Relaxed structures from a DFT study of interstitial C in GaAlSb2 (P-4m2)

They can include metastable forms and reference structures, such as a clean host or a free molecule. Learned potentials proposed many of the starting structures, and made any amorphous part.

A periodic cell (Al12CGa12Sb24, charge +2), relaxed in r2SCAN+rVV10 with forces of up to 0.12 eV/Å left:
49
Lattice="-4.3383 -8.6766 -6.1288 4.3383 -8.6766 6.1288 -8.6766 4.3383 6.1288" pbc="T T T"
C -5.028 -7.206 -4.582
Al -6.454 -6.8 -3.282
Sb -6.499 -4.55 -1.689
Sb -2.266 -13.037 -1.565
Sb -6.552 -8.803 -1.538
Sb -2.18 -4.314 -1.481
Sb -2.211 -8.781 -1.446
Ga -8.688 -4.456 -0.113
Ga -4.421 -4.403 -0.051
Ga -4.432 -8.742 0.023
Ga -0.3 0.008 0.242
Sb 0.802 -14.513 1.434
Sb -8.56 -2.259 1.43
Sb -4.388 -10.913 1.533
Sb -8.687 -6.543 1.501
Sb -4.325 -6.544 1.468
Sb -0.014 -6.524 1.542
Sb -4.344 -2.228 1.472
Sb 0.007 -10.81 1.57
Sb -0.062 -2.232 1.584
Al -10.855 -6.522 3.024
Al -6.49 -6.42 2.979
Al -2.217 -10.972 3.051
Al -6.555 -10.901 3.082
Al -2.197 -6.596 3.053
Al -2.229 -2.307 3.091
Al -6.451 -2.141 3.073
Al -10.416 -2.249 3.348
Sb -6.409 -8.62 4.458
Sb -2.214 -8.78 4.562
Sb 2.059 -8.674 4.615
Sb -2.215 -4.457 4.616
Sb -6.524 -4.315 4.59
Sb -6.514 0.027 4.606
Sb -6.701 -12.941 4.785
Ga -8.67 -8.265 5.756
Ga -4.34 -8.698 6.129
Ga -0.109 -8.711 6.134
Ga -4.379 -4.386 6.131
Ga -8.664 -4.319 6.133
Ga -4.361 -0.04 6.135
Ga -0.061 -4.396 6.153
Ga -8.654 -0.026 6.151
Sb -4.347 -2.213 7.633
Sb -4.329 -6.534 7.655
Sb -0.086 -6.549 7.671
Al -6.468 -6.51 9.208
Al -6.499 -2.203 9.169
Al -2.222 -6.419 9.296

A periodic cell (Al12CGa12Sb24), relaxed in r2SCAN+rVV10 with forces of up to 0.19 eV/Å left:
49
Lattice="-4.3383 -8.6766 -6.1288 4.3383 -8.6766 6.1288 -8.6766 4.3383 6.1288" pbc="T T T"
Al -6.456 -6.528 -3.13
C -2.371 -8.624 -2.818
Sb -2.184 -4.608 -1.694
Sb -2.206 -12.641 -1.6
Sb -6.495 -8.715 -1.597
Sb -6.481 -4.375 -1.596
Sb -2.19 -8.854 -0.796
Ga -0.059 -12.903 -0.06
Ga -4.303 -4.431 -0.096
Ga -8.639 -4.334 -0.077
Ga -4.614 -8.879 0.252
Sb -0.164 -2.26 1.341
Sb -0.027 -15.139 1.379
Sb -8.698 -6.492 1.446
Sb -4.326 -2.249 1.431
Sb -8.599 -2.134 1.376
Sb -4.372 -6.541 1.522
Sb 0.03 -10.832 1.57
Sb 0.043 -6.329 1.604
Sb -4.464 -11.023 1.718
Al -11.02 -6.103 2.73
Al -10.795 -2.472 2.771
Al -6.49 -2.177 2.97
Al -2.2 -2.229 3.022
Al -2.173 -10.844 3.066
Al -6.579 -6.509 3.055
Al -2.182 -6.475 3.051
Al 2.184 -6.293 3.133
Al -6.644 -10.902 3.181
Sb -2.149 -8.65 4.548
Sb 2.145 -8.632 4.499
Sb -6.486 -0.019 4.509
Sb -6.562 -13.084 4.645
Sb -6.534 -8.656 4.595
Sb -6.531 -4.308 4.567
Sb -2.214 -4.335 4.629
Ga -8.717 -0.054 5.945
Ga 0.022 -8.717 6.081
Ga 4.236 -8.692 6.097
Ga -4.315 -8.626 6.054
Ga 0.007 -4.345 6.099
Ga -4.334 0.007 6.07
Ga -4.395 -4.322 6.152
Ga -8.479 -4.196 6.352
Sb -4.343 -6.508 7.633
Sb 0.039 -6.543 7.592
Sb -4.381 -2.13 7.65
Al -2.143 -6.501 9.136
Al -6.478 -6.599 9.223

A periodic cell (Al12CGa12Sb24, atomic moments summing to 0.9 μB), relaxed in r2SCAN+rVV10 with forces of up to 0.12 eV/Å left:
49
Lattice="-4.3383 -8.6766 -6.1288 4.3383 -8.6766 6.1288 -8.6766 4.3383 6.1288" pbc="T T T"
Al -6.499 -6.5 -3.139
C -2.237 -8.675 -2.833
Sb -2.19 -12.712 -1.652
Sb -6.496 -8.687 -1.613
Sb -2.182 -4.633 -1.63
Sb -6.485 -4.34 -1.606
Sb -2.202 -9.01 -0.771
Ga -4.318 -12.952 -0.057
Ga -0.071 -12.922 -0.071
Ga -4.322 -4.357 -0.071
Ga -8.64 -4.335 -0.089
Ga -4.61 -8.667 0.236
Sb -0.075 -15.145 1.365
Sb -8.633 -6.518 1.391
Sb -8.653 -2.17 1.415
Sb -4.337 -2.177 1.448
Sb -0.114 -2.234 1.367
Sb -4.443 -10.902 1.63
Sb 0.066 -10.889 1.609
Sb -4.404 -6.425 1.588
Sb 0.017 -6.403 1.594
Al -10.891 -6.179 2.71
Al -10.89 -2.469 2.803
Al -2.178 -10.825 3.041
Al -6.516 -2.172 2.988
Al -2.184 -2.208 3.018
Al 2.213 -10.999 3.128
Al -6.605 -10.886 3.132
Al -6.59 -6.486 3.087
Al -2.193 -6.477 3.072
Al 2.185 -6.373 3.11
Sb 2.133 -8.682 4.503
Sb -6.5 -0.011 4.52
Sb -6.552 -13.064 4.617
Sb -6.548 -8.665 4.586
Sb -2.181 -8.659 4.567
Sb -6.548 -4.303 4.591
Sb -2.205 -4.322 4.619
Ga -8.705 -0.068 6.004
Ga -4.325 -0.026 6.042
Ga -4.354 -8.661 6.077
Ga 0.002 -8.66 6.082
Ga 4.243 -8.692 6.073
Ga -4.387 -4.337 6.143
Ga -8.475 -4.299 6.379
Sb -4.355 -6.526 7.633
Sb 0.013 -6.473 7.575
Sb -4.371 -2.148 7.631
Al -2.156 -6.496 9.132

A periodic cell (Al12CGa12Sb24, charge -2), relaxed in r2SCAN+rVV10 with forces of up to 0.22 eV/Å left:
49
Lattice="-4.3383 -8.6766 -6.1288 4.3383 -8.6766 6.1288 -8.6766 4.3383 6.1288" pbc="T T T"
Ga -4.407 -8.447 -5.752
C -4.393 -7.274 -4.163
Al -6.116 -6.888 -3.26
Al -2.643 -6.795 -3.332
Al -2.25 -10.827 -3.08
Sb -6.47 -4.596 -1.65
Sb -2.148 -4.497 -1.682
Sb -2.213 -12.986 -1.617
Sb -6.556 -8.823 -1.469
Sb -2.193 -8.684 -1.509
Ga -4.291 -4.346 -0.126
Ga -4.359 -8.76 0.03
Ga -8.596 -4.358 -0.031
Ga -0.098 -4.236 -0.026
Ga -4.278 -13.097 0.06
Sb 0.073 -10.504 1.437
Sb -4.293 -6.496 1.441
Sb -8.723 -6.516 1.533
Sb -8.886 -2.23 1.545
Sb -4.399 -2.221 1.494
Sb -0.085 -2.138 1.527
Sb -4.295 -10.922 1.563
Sb 0.022 -6.351 1.552
Sb 0.009 -13.676 1.762
Al -6.463 -6.425 2.946
Al -2.047 -11.036 3.011
Al -6.614 -2.127 3.012
Al -6.481 -10.908 3.1
Al -2.175 -6.626 3.073
Al 2.189 -6.566 3.104
Al -2.231 -2.297 3.1
Sb -6.373 -8.597 4.425
Sb -2.179 -8.835 4.592
Sb -2.139 -4.466 4.64
Sb -6.486 -4.288 4.555
Sb -6.537 0.007 4.627
Sb 2.232 -8.686 4.711
Sb -6.591 -12.976 4.763
Ga -8.611 -8.136 5.689
Ga -8.671 -4.045 6.048
Ga -0.016 -8.694 6.134
Ga -4.326 -4.378 6.136
Ga -4.355 -8.73 6.16
Ga -4.374 -0.036 6.175
Sb 0.148 -6.58 7.73
Sb -4.278 -6.538 7.675
Sb -4.325 -2.219 7.681
Al -6.474 -6.524 9.216
Al -2.097 -6.454 9.273

A periodic cell (Al12CGa12Sb24, charge -1, atomic moments summing to 0.5 μB), relaxed in r2SCAN+rVV10 with forces of up to 0.12 eV/Å left:
49
Lattice="-4.3383 -8.6766 -6.1288 4.3383 -8.6766 6.1288 -8.6766 4.3383 6.1288" pbc="T T T"
Ga -4.382 -8.407 -5.734
C -4.37 -7.189 -4.15
Al -2.588 -6.902 -3.262
Al -6.112 -6.916 -3.194
Al -2.258 -10.877 -3.108
Sb -6.48 -4.578 -1.661
Sb -2.209 -4.497 -1.74
Sb -2.19 -13.008 -1.593
Sb -6.556 -8.857 -1.46
Sb -2.19 -8.774 -1.472
Ga -8.621 -4.37 -0.058
Ga -4.319 -4.349 -0.129
Ga -0.099 -4.267 -0.084
Ga -4.371 -8.766 0.046
Ga -4.275 -13.095 0.062
Sb -4.3 -6.495 1.433
Sb 0.067 -10.487 1.46
Sb -8.721 -6.515 1.518
Sb 0.003 -6.353 1.536
Sb -8.876 -2.248 1.529
Sb -4.395 -2.222 1.484
Sb -0.095 -2.144 1.489
Sb -4.309 -10.922 1.573
Sb 0.011 -13.651 1.799
Al -6.469 -6.421 2.941
Al -2.077 -10.98 3.039
Al -6.608 -2.141 3
Al -6.502 -10.902 3.097
Al -2.186 -6.616 3.067
Al 2.181 -6.567 3.091
Al -2.226 -2.314 3.082
Sb -6.354 -8.593 4.42
Sb -6.482 -4.292 4.549
Sb -2.177 -8.804 4.614
Sb -2.13 -4.467 4.637
Sb -6.533 0.002 4.598
Sb 2.24 -8.661 4.73
Sb -6.607 -12.97 4.757
Ga -8.567 -8.113 5.695
Ga -8.652 -4.053 6.046
Ga -0.01 -8.684 6.146
Ga -4.323 -4.367 6.122
Ga -4.355 -8.72 6.17
Ga -4.391 -0.035 6.169
Sb 0.164 -6.574 7.744
Sb -4.275 -6.519 7.668
Sb -4.334 -2.216 7.671
Al -6.458 -6.48 9.221
Al -2.098 -6.448 9.266

A periodic cell (Al12CGa12Sb24, charge +1, atomic moments summing to 0.5 μB), relaxed in r2SCAN+rVV10 with forces of up to 0.13 eV/Å left:
49
Lattice="-4.3383 -8.6766 -6.1288 4.3383 -8.6766 6.1288 -8.6766 4.3383 6.1288" pbc="T T T"
Al -6.505 -6.501 -3.138
C -2.254 -8.634 -2.81
Sb -2.207 -12.636 -1.61
Sb -6.539 -8.696 -1.628
Sb -2.185 -4.598 -1.639
Sb -6.499 -4.352 -1.594
Sb -2.208 -8.843 -0.758
Ga -0.074 -12.949 -0.075
Ga -4.324 -4.375 -0.091
Ga -8.654 -4.334 -0.082
Ga -4.674 -8.756 0.225
Sb -0.073 -15.161 1.379
Sb -8.629 -6.515 1.409
Sb -8.634 -2.158 1.409
Sb -4.337 -2.213 1.448
Sb -0.108 -2.242 1.371
Sb -4.376 -6.465 1.547
Sb -4.438 -10.964 1.645
Sb 0.037 -10.913 1.605
Sb 0.009 -6.411 1.586
Al -10.898 -6.132 2.711
Al -10.867 -2.431 2.793
Al -6.506 -2.163 2.986
Al -2.188 -2.219 3.01
Al -6.616 -10.874 3.138
Al 2.208 -10.945 3.124
Al -2.187 -10.831 3.057
Al -6.564 -6.518 3.071
Al -2.193 -6.505 3.07
Al 2.178 -6.322 3.111
Sb 2.148 -8.634 4.513
Sb -6.509 -0.008 4.522
Sb -6.543 -13.066 4.608
Sb -6.543 -8.668 4.603
Sb -2.169 -8.669 4.577
Sb -6.499 -4.313 4.56
Sb -2.211 -4.334 4.607
Ga -8.707 -0.072 5.996
Ga 0.019 -8.696 6.08
Ga 4.269 -8.696 6.067
Ga -4.344 -8.648 6.081
Ga -4.375 -4.339 6.148
Ga 0 -4.318 6.067
Ga -4.351 -0.02 6.054
Ga -8.408 -4.336 6.357
Sb -4.356 -6.516 7.642
Sb 0.011 -6.508 7.574
Sb -4.379 -2.142 7.642
Al -2.156 -6.5 9.131

A periodic cell (Al12CGa12Sb24, charge +2), relaxed in r2SCAN+rVV10 with forces of up to 0.22 eV/Å left:
49
Lattice="-4.3383 -8.6766 -6.1288 4.3383 -8.6766 6.1288 -8.6766 4.3383 6.1288" pbc="T T T"
Al -6.521 -6.502 -3.158
C -2.207 -8.634 -2.751
Sb -2.2 -12.636 -1.59
Sb -6.579 -8.689 -1.638
Sb -2.184 -4.563 -1.636
Sb -6.489 -4.35 -1.624
Sb -2.207 -8.935 -0.725
Ga -4.335 -4.365 -0.103
Ga -8.641 -4.34 -0.106
Ga -0.061 -12.972 -0.044
Ga -4.753 -8.752 0.229
Sb -0.105 -2.207 1.347
Sb -0.057 -15.203 1.395
Sb -8.619 -6.501 1.408
Sb -8.627 -2.186 1.404
Sb -4.347 -2.211 1.437
Sb -4.378 -6.472 1.524
Sb -4.432 -10.966 1.619
Sb 0.033 -10.913 1.614
Sb -0.026 -6.428 1.577
Al -10.897 -6.123 2.713
Al -10.845 -2.432 2.839
Al -6.505 -2.156 2.988
Al -2.195 -2.204 2.989
Al -6.61 -10.851 3.128
Al -2.198 -10.811 3.058
Al -6.564 -6.526 3.078
Al -2.219 -6.51 3.078
Al 2.165 -6.325 3.102
Sb 2.136 -8.616 4.527
Sb -6.511 -0.006 4.532
Sb -6.515 -13.059 4.576
Sb -6.543 -8.669 4.618
Sb -2.19 -8.666 4.593
Sb -6.467 -4.314 4.55
Sb -2.21 -4.318 4.585
Ga -0.013 -4.33 6.049
Ga -8.703 -0.062 6.006
Ga -4.359 -8.657 6.107
Ga 0.004 -8.696 6.08
Ga -4.352 -4.338 6.147
Ga -4.373 -0.024 6.079
Ga -8.338 -4.35 6.372
Sb -4.351 -6.51 7.641
Sb -0.005 -6.509 7.561
Sb -4.383 -2.148 7.652
Al -2.157 -6.508 9.126
Al -6.453 -6.574 9.256
Ga -4.376 -4.347 12.15

A periodic cell (Al24CGa24Sb48, atomic moments summing to 0.9 μB), relaxed in r2SCAN+rVV10:
97
Lattice="8.6766 0 -12.2576 4.3383 13.0149 -6.1288 8.6766 4.3383 12.2576" pbc="T T T"
Al 10.849 6.508 -15.308
Al 10.848 10.83 -15.305
Sb 10.848 8.673 -13.759
Sb 10.843 13.014 -13.774
Sb 15.178 12.729 -12.963
Ga 13.045 8.717 -12.276
Ga 8.681 8.67 -12.232
Ga 8.672 13.009 -12.246
Ga 12.762 13.015 -11.968
Sb 8.633 2.19 -10.785
Sb 8.684 6.489 -10.726
Sb 13.022 6.539 -10.733
Sb 8.664 10.839 -10.713
Sb 12.949 10.772 -10.599
Sb 17.388 15.251 -10.628
Al 10.844 1.878 -9.369
Al 6.517 2.178 -9.183
Al 10.857 6.37 -9.183
Al 6.517 6.491 -9.185
Al 6.498 10.844 -9.172
Al 10.781 10.761 -9.106
Al 15.185 10.843 -9.14
Al 15.18 15.19 -9.139
Sb 10.848 4.097 -7.72
Sb 10.864 13.009 -7.67
Sb 6.508 4.331 -7.627
Sb 10.829 8.555 -7.63
Sb 6.507 8.66 -7.649
Sb 15.182 8.668 -7.613
Sb 6.5 13.007 -7.624
Sb 15.185 13.018 -7.616
Ga 8.707 4.324 -6.153
Ga 12.983 4.309 -6.158
Ga 8.716 13.019 -6.151
Ga 4.368 4.317 -6.065
Ga 8.675 8.621 -6.123
Ga 12.997 8.67 -6.108
Ga 13.003 13.021 -6.111
Ga 17.36 13.016 -6.102
Sb 4.271 10.826 -4.67
Sb 8.739 10.824 -4.675
Sb 4.341 2.147 -4.564
Sb 4.351 6.509 -4.575
Sb 8.671 6.479 -4.588
Sb 12.981 6.479 -4.623
Sb 17.355 10.845 -4.586
Sb 13.001 10.851 -4.596
Sb 13.005 15.187 -4.581
Sb 17.349 15.188 -4.58
Sb 8.637 2.247 -4.503
Al 6.505 11.161 -3.315
Al 15.149 6.504 -3.082
Al 15.173 10.854 -3.066
Al 2.16 2.155 -3.037
Al 6.475 2.231 -2.986
Al 10.837 6.505 -3.048
Al 6.514 6.634 -3.024
Al 10.836 10.834 -3.049
Al 15.178 15.178 -3.044
C 6.491 13.021 -2.769
Sb 6.505 8.94 -1.603
Sb 2.166 4.338 -1.516
Sb 6.497 4.436 -1.495
Sb 10.831 4.351 -1.484
Sb 15.158 4.364 -1.517
Sb 10.839 8.673 -1.504
Sb 15.157 8.678 -1.546
Sb 10.843 13.016 -1.515
Sb 15.187 13.006 -1.504
Ga 13.006 4.34 0.026
Ga 17.309 4.347 -0.01
Ga 4.337 4.381 0.009
Ga 8.658 4.357 0.038
Ga 8.637 8.721 -0.026
Ga 13.015 8.665 0.013
Ga 17.326 8.693 -0.033
Ga 13.015 13.009 0.015
Ga 8.919 13.011 0.283
Sb 4.38 2.187 1.472
Sb 8.66 6.551 1.523
Sb 13.026 10.833 1.534
Sb 13.012 15.181 1.537
Sb 13.012 6.504 1.55
Sb 8.742 10.772 1.657
Al 6.492 2.183 3.078
Al 6.504 6.516 3.079
Al 10.832 6.519 3.075
Al 10.913 10.79 3.149
Al 10.884 15.197 3.126
Sb 6.506 4.345 4.621
Sb 10.836 4.341 4.612
Sb 10.84 12.997 4.617
Sb 10.876 8.64 4.681
Ga 8.674 4.338 6.147
Ga 13.007 12.979 6.118
Ga 8.678 8.669 6.162
Sb 8.668 6.498 7.679

A periodic cell (Al24CGa24Sb48, charge -2), relaxed in r2SCAN+rVV10 with forces of up to 0.13 eV/Å left:
97
Lattice="8.6766 0 -12.2576 4.3383 13.0149 -6.1288 8.6766 4.3383 12.2576" pbc="T T T"
Sb 10.809 8.686 -13.793
Sb 10.823 12.961 -13.755
Sb 15.186 12.941 -13.717
Ga 12.984 8.639 -12.264
Ga 12.993 12.951 -12.236
Ga 8.662 0.18 -11.812
Sb 8.66 6.8 -10.866
Sb 12.986 6.47 -10.736
Sb 12.989 10.792 -10.711
Sb 8.624 10.997 -10.687
Sb 17.376 15.212 -10.692
Sb 8.667 3.61 -10.535
C 8.663 1.363 -10.245
Al 10.399 1.841 -9.397
Al 6.924 1.864 -9.419
Al 6.557 6.411 -9.251
Al 10.765 6.383 -9.245
Al 10.814 10.785 -9.18
Al 15.165 10.823 -9.18
Sb 10.801 4.127 -7.778
Sb 6.497 4.151 -7.786
Sb 6.51 8.634 -7.72
Sb 10.813 8.578 -7.674
Sb 15.165 8.648 -7.651
Sb 10.788 12.995 -7.691
Sb 15.144 13.024 -7.674
Sb 6.36 13.049 -7.522
Ga 8.647 4.312 -6.237
Ga 17.338 13.049 -6.175
Ga 12.945 13.056 -6.181
Ga 12.886 4.334 -6.148
Ga 4.421 4.364 -6.147
Ga 8.644 8.652 -6.139
Ga 12.977 8.654 -6.136
Ga 8.628 13.01 -6.15
Sb 4.367 6.553 -4.658
Sb 12.929 10.885 -4.684
Sb 17.338 10.874 -4.664
Sb 4.295 2.219 -4.598
Sb 8.649 2.162 -4.646
Sb 8.647 6.455 -4.646
Sb 12.994 6.49 -4.594
Sb 4.338 10.784 -4.591
Sb 8.63 10.826 -4.614
Sb 12.894 15.202 -4.617
Sb 17.325 15.208 -4.634
Al 15.112 10.946 -3.198
Al 6.485 2.152 -3.094
Al 10.815 2.168 -3.1
Al 6.496 6.468 -3.068
Al 10.803 6.501 -3.082
Al 15.177 6.491 -3.071
Al 10.803 10.832 -3.07
Al 15.115 15.231 -3.129
Al 19.511 15.164 -3.075
Al 6.482 10.785 -3.017
Sb 2.229 4.409 -1.708
Sb 15.075 8.777 -1.722
Sb 15.137 13.076 -1.586
Sb 6.452 4.302 -1.516
Sb 10.81 4.329 -1.541
Sb 6.507 8.613 -1.496
Sb 10.844 8.659 -1.514
Sb 10.805 13.014 -1.531
Sb 15.283 4.413 -1.398
Ga 17.327 9.171 -0.471
Ga 17.298 13.283 -0.063
Ga 4.255 4.292 0.007
Ga 8.636 4.352 -0.014
Ga 13.001 4.374 -0.044
Ga 8.677 8.668 0.023
Ga 13.05 8.658 -0.006
Ga 12.991 13.028 -0.019
Ga 8.673 13.021 0.052
Sb 4.1 2.119 1.542
Sb 8.728 6.502 1.548
Sb 13.206 6.487 1.533
Sb 13.029 10.846 1.497
Sb 13.002 15.205 1.51
Sb 8.677 10.837 1.555
Al 6.338 2.167 3.041
Al 10.969 6.531 3.038
Al 6.507 6.476 3.053
Al 10.868 10.851 3.065
Al 15.126 15.237 3.124
Al 10.875 15.276 3.121
Sb 6.435 4.321 4.614
Sb 10.843 4.363 4.579
Sb 10.886 8.686 4.613
Sb 10.854 13.047 4.582
Ga 8.649 4.343 6.082
Ga 13.002 4.421 6.127
Ga 8.685 8.674 6.098
Ga 13.048 13.025 6.079
Sb 8.66 6.503 7.627
Al 10.868 10.925 9.085
Al 10.808 6.46 9.201

A periodic cell (Al24CGa24Sb48, charge -1, atomic moments summing to 0.4 μB), relaxed in r2SCAN+rVV10:
97
Lattice="8.6766 0 -12.2576 4.3383 13.0149 -6.1288 8.6766 4.3383 12.2576" pbc="T T T"
Sb 10.825 8.678 -13.796
Sb 10.821 12.912 -13.715
Sb 15.188 12.888 -13.679
Ga 13.001 8.643 -12.266
Ga 12.993 12.946 -12.203
Ga 8.664 0.242 -11.82
Sb 8.666 6.837 -10.867
Sb 13.002 6.481 -10.732
Sb 12.997 10.783 -10.696
Sb 8.624 11.015 -10.68
Sb 17.381 15.218 -10.697
Sb 8.678 3.66 -10.508
C 8.664 1.479 -10.251
Al 6.91 1.814 -9.332
Al 10.417 1.78 -9.319
Al 10.785 6.432 -9.241
Al 6.553 6.464 -9.247
Al 10.816 10.796 -9.176
Al 15.178 10.821 -9.176
Sb 10.791 4.144 -7.806
Sb 6.528 4.176 -7.811
Sb 10.815 8.599 -7.657
Sb 6.516 8.665 -7.703
Sb 10.8 13.001 -7.685
Sb 15.156 13.022 -7.674
Sb 15.176 8.648 -7.648
Sb 6.369 13.073 -7.515
Ga 8.659 4.313 -6.234
Ga 12.92 4.309 -6.192
Ga 4.403 4.366 -6.194
Ga 12.963 13.05 -6.177
Ga 17.34 13.046 -6.166
Ga 8.648 8.653 -6.125
Ga 12.992 8.654 -6.132
Ga 8.638 13.015 -6.147
Sb 4.38 6.557 -4.689
Sb 12.949 10.88 -4.674
Sb 17.343 10.87 -4.654
Sb 4.31 2.245 -4.608
Sb 8.658 2.167 -4.641
Sb 8.657 6.452 -4.642
Sb 12.992 6.468 -4.623
Sb 4.339 10.835 -4.593
Sb 8.648 10.832 -4.609
Sb 12.901 15.197 -4.621
Sb 17.323 15.205 -4.627
Al 15.126 10.942 -3.173
Al 6.492 2.156 -3.092
Al 10.826 2.168 -3.096
Al 6.496 6.457 -3.079
Al 10.819 6.49 -3.085
Al 15.172 6.483 -3.077
Al 10.822 10.826 -3.064
Al 19.513 15.149 -3.081
Al 15.114 15.228 -3.122
Al 6.491 10.772 -3.032
Sb 2.244 4.412 -1.692
Sb 15.074 8.762 -1.701
Sb 15.137 13.081 -1.574
Sb 6.454 4.301 -1.513
Sb 10.821 4.325 -1.535
Sb 6.513 8.604 -1.512
Sb 10.861 8.649 -1.517
Sb 10.816 13.012 -1.533
Sb 15.284 4.421 -1.386
Ga 17.337 9.207 -0.48
Ga 17.306 13.314 -0.074
Ga 4.268 4.294 0.026
Ga 8.643 4.346 -0.018
Ga 13.005 4.369 -0.033
Ga 13.05 8.649 0.018
Ga 8.687 8.663 0.003
Ga 12.991 13.033 -0.01
Ga 8.7 13.021 0.061
Sb 8.742 6.502 1.532
Sb 8.679 10.829 1.543
Sb 13.027 10.85 1.504
Sb 13.001 15.206 1.522
Sb 4.096 2.112 1.559
Sb 13.219 6.475 1.554
Al 6.349 2.161 3.037
Al 6.529 6.485 3.047
Al 10.967 6.531 3.038
Al 10.863 10.859 3.063
Al 10.878 15.28 3.131
Al 15.124 15.256 3.131
Sb 6.463 4.32 4.593
Sb 10.834 4.365 4.578
Sb 10.866 8.69 4.599
Sb 10.852 13.05 4.588
Ga 8.652 4.34 6.094
Ga 12.978 4.44 6.132
Ga 8.683 8.671 6.112
Ga 13.045 13.064 6.082
Sb 8.664 6.5 7.635
Al 10.883 10.917 9.078
Al 10.818 6.474 9.198

A periodic cell (Al24CGa24Sb48, charge +1, atomic moments summing to 0.5 μB), relaxed in r2SCAN+rVV10:
97
Lattice="8.6766 0 -12.2576 4.3383 13.0149 -6.1288 8.6766 4.3383 12.2576" pbc="T T T"
Al 10.847 6.513 -15.3
Al 10.842 10.829 -15.294
Sb 10.817 13.02 -13.777
Sb 10.841 8.675 -13.75
Sb 15.174 12.927 -12.934
Ga 13.034 8.701 -12.271
Ga 8.677 8.673 -12.223
Ga 12.709 12.998 -11.96
Sb 8.62 2.191 -10.786
Sb 8.679 6.494 -10.717
Sb 13.024 6.533 -10.725
Sb 8.663 10.846 -10.712
Sb 12.969 10.757 -10.595
Sb 17.365 15.242 -10.636
Al 10.845 1.905 -9.391
Al 6.514 2.192 -9.173
Al 10.851 6.388 -9.182
Al 6.515 6.503 -9.176
Al 6.499 10.85 -9.167
Al 10.78 10.788 -9.11
Al 15.185 10.844 -9.112
Al 15.179 15.186 -9.116
Sb 10.845 4.114 -7.709
Sb 10.863 13.028 -7.662
Sb 6.505 4.344 -7.62
Sb 10.833 8.577 -7.628
Sb 6.506 8.672 -7.641
Sb 15.183 8.663 -7.601
Sb 6.502 13.013 -7.622
Sb 15.183 13.018 -7.596
Ga 12.987 4.315 -6.156
Ga 4.367 4.337 -6.059
Ga 8.7 4.332 -6.147
Ga 8.673 8.64 -6.12
Ga 4.34 8.659 -6.122
Ga 12.997 8.667 -6.102
Ga 8.71 13.021 -6.147
Ga 12.998 13.018 -6.097
Ga 17.36 13.013 -6.088
Sb 8.738 10.837 -4.652
Sb 4.337 2.162 -4.564
Sb 4.349 6.526 -4.565
Sb 8.675 6.495 -4.586
Sb 12.984 6.479 -4.612
Sb 4.273 10.845 -4.646
Sb 13.006 10.846 -4.589
Sb 17.353 10.845 -4.574
Sb 13.011 15.187 -4.577
Sb 17.35 15.188 -4.576
Sb 8.65 2.248 -4.497
Al 6.507 11.182 -3.287
Al 15.156 6.505 -3.076
Al 15.175 10.854 -3.053
Al 2.162 2.164 -3.032
Al 6.466 2.246 -2.988
Al 10.838 6.507 -3.044
Al 6.516 6.665 -3.032
Al 10.846 10.826 -3.043
Al 15.182 15.187 -3.036
C 6.494 13.049 -2.722
Sb 6.511 8.962 -1.56
Sb 2.164 4.345 -1.511
Sb 10.835 4.357 -1.477
Sb 15.151 4.358 -1.52
Sb 6.507 4.463 -1.494
Sb 10.847 8.672 -1.495
Sb 15.155 8.677 -1.536
Sb 10.868 13.016 -1.525
Sb 15.192 13.014 -1.502
Ga 13.01 4.34 0.034
Ga 17.312 4.347 -0.014
Ga 4.337 4.385 0.003
Ga 8.662 4.354 0.041
Ga 8.654 8.703 -0.011
Ga 13.017 8.671 0.027
Ga 17.326 8.703 -0.027
Ga 13.03 13.012 0.023
Ga 8.964 12.977 0.282
Sb 4.392 2.192 1.472
Sb 8.664 6.54 1.538
Sb 13.024 10.841 1.544
Sb 13.014 15.183 1.54
Sb 13.013 6.507 1.556
Sb 8.731 10.752 1.675
Al 6.499 2.191 3.081
Al 6.504 6.516 3.085
Al 10.839 6.521 3.086
Al 10.883 15.188 3.119
Al 10.919 10.81 3.162
Sb 6.509 4.345 4.628
Sb 10.828 4.347 4.625
Sb 10.845 13.012 4.637
Sb 10.875 8.649 4.683
Ga 8.671 4.343 6.16
Ga 12.994 4.342 6.155
Ga 8.682 8.675 6.168
Sb 8.672 6.505 7.684

A periodic cell (Al12CGa12Sb24, charge -2), relaxed in r2SCAN+rVV10 with forces of up to 0.15 eV/Å left:
49
Lattice="-4.3383 -8.6766 -6.1288 4.3383 -8.6766 6.1288 -8.6766 4.3383 6.1288" pbc="T T T"
Al -6.447 -6.564 -3.084
C -2.204 -8.68 -2.773
Sb -2.133 -4.646 -1.689
Sb -2.189 -12.669 -1.556
Sb -6.389 -8.753 -1.556
Sb -6.464 -4.416 -1.526
Sb -2.213 -8.048 -0.774
Ga -0.047 -12.956 -0.045
Ga -4.241 -4.473 -0.042
Ga -8.642 -4.386 -0.02
Ga -0.1 -0.088 0.01
Ga -4.435 -8.795 0.286
Ga 0.027 -8.709 0.315
Sb -0.064 -15.176 1.365
Sb -0.064 -2.317 1.41
Sb -8.621 -2.152 1.397
Sb -8.706 -6.574 1.464
Sb -4.313 -2.268 1.476
Sb -4.41 -11.013 1.673
Sb 0.075 -10.956 1.654
Sb -4.457 -6.503 1.665
Sb 0.082 -6.435 1.671
Al -10.862 -2.571 2.719
Al -10.922 -6.152 2.892
Al -6.513 -2.211 3.016
Al -2.145 -2.244 3.036
Al -2.157 -10.919 3.093
Al -2.179 -6.479 3.068
Al -6.64 -6.449 3.127
Al -6.588 -10.908 3.152
Al 2.23 -10.948 3.191
Al 2.216 -6.282 3.184
Sb -2.145 -8.684 4.541
Sb 2.149 -8.629 4.529
Sb -6.47 -0.046 4.547
Sb -6.529 -8.665 4.588
Sb -6.558 -13.082 4.657
Sb -2.219 -4.352 4.66
Sb -6.654 -4.305 4.678
Ga -8.7 -0.135 6.025
Ga -4.253 -0.032 6.047
Ga -4.309 -8.65 6.059
Ga 0.009 -8.741 6.11
Ga 0.012 -4.38 6.126
Ga -4.437 -4.345 6.155
Sb 0.034 -6.571 7.637
Sb -4.349 -6.526 7.651
Sb -4.363 -2.155 7.659
Al -2.156 -6.525 9.17
